Simulation summary

According to GGA-PBEsol, a slab cut parallel to the (101̄0) plane of Al₆Cu₃Sr₂ (film thickness ~13 Å, plane indexed on the ordered lattice, Ag replacing the outermost Cu atoms) has a computed band gap of 0.00 eV.
According to HSE06 hybrid DFT, rubidium pentafluoroantimonate(001) surface (Cmcm, #63) (6.8-Å-thick slab) has a computed band gap of 4.99 eV.
According to HSE06 hybrid DFT, RhTi₅Sb₂(101) surface (I4/mcm, #140) (11.5-Å-thick slab) has a computed band gap of 0.00 eV.
According to r2SCAN meta-GGA, Zr₃HfMgN₅ (Cm, #8) has a computed band gap of 0.00 eV.
According to r2SCAN+D3(BJ)-ATM, copper(II) hexafluorozirconate(001) surface (C2/m, #12) (4.1-Å-thick slab) has a computed band gap of 2.31 eV.
According to sX-LDA, B2PSb (R3m) has a computed band gap of 0.55 eV.
According to HSE06 hybrid DFT, BiSnIn₂Au₂(112̄0) surface (R3m, #160) (4.6-Å-thick slab) has a computed band gap of 0.00 eV.
At the r2SCAN meta-GGA level, a slab cut parallel to the (112̄0) plane of PdPtMg₄Ge₂ (ca. 9 Å thick, outermost magnesium exchanged for mercury) shows a computed band gap of 0.00 eV.